Crystal  Symmetry  experimental value  Method  Result
Hf2Co2Si  Cmmm  -  r2SCAN  shear modulus 64.3 GPa; Young's modulus 166 GPa; Poisson ratio 0.29; density 10.7 g/cm³; hydrostatic bulk modulus 129 GPa; universal anisotropy index 0.91
hexagonal TcOF4  -  -  r2SCAN+rVV10  mean spins with what they induce (Tc) 1 μB
V3Pd12Al  P4/mmm  -  r2SCAN  mean Bader basin volume (V) 10.2 Å³; mean Bader basin volume (Pd) 16.3 Å³; mean Bader basin volume (Al) 7.6 Å³
YS2  Pnma  YS2 (phase not stated): density = 4.35 g/cm³ (x-ray)  r2SCAN  energy above hull 24 meV/atom; cohesive energy 5.33 eV/atom; density 4.18 g/cm³
Cs2Au2Hg  C2/c  -  r2SCAN shifted to the HSE06 gap  refractive index at long wavelengths 3.42; electronic permittivity 11.7; refractive index at 589 nm 2.99; birefringence at long wavelengths 0.579; birefringence at 589 nm 1.076; onset of direct absorption at 1 per μm 0.72 eV
La2Y2Ag  I4/mmm  -  r2SCAN  states at the Fermi level 0.91 per eV per atom
Rb2(OH)Br  P2_1/m  -  r2SCAN + SOC  valence spin splitting 0.00 meV; valence spin splitting coefficient α 0.00 eV Å; conduction spin splitting 0.00 meV; conduction spin splitting coefficient α 0.00 eV Å
K2NiRhF6  I4/mmm  -  r2SCAN+U  electrons per atom (filled shells, F 2p) 5.7; band centre from the valence band top (filled shells, F 2p) -5.06 eV
Ce2Ta2O7Cl2  C2/m  -  r2SCAN+U  bulk over shear modulus 2.23; longitudinal sound speed 5.53 km/s; transverse sound speed 2.93 km/s; mean sound speed 3.27 km/s; Debye temperature 396 K; minimum lattice thermal conductivity 1.0 W/(m K)
K6Te2Se  Immm  -  r2SCAN+rVV10 shifted to the HSE06 gap  refractive index at long wavelengths 1.86; electronic permittivity 3.45; refractive index at 589 nm 1.97; birefringence at long wavelengths 0.002; birefringence at 589 nm 0.003; Abbe number 9.7
CaEu2AsCl3  P4/mmm  -  r2SCAN+rVV10  colour CIELAB (L*) 49; colour CIELAB (a*) -1; colour CIELAB (b*) 2; colour CIELAB (C*) 2
Na2PbO2  Pbcn  -  HSE06  calculated least direct gap 3.39 eV; calculated band gap with spin-orbit coupling 3.34 eV; calculated least direct gap with spin-orbit coupling 3.39 eV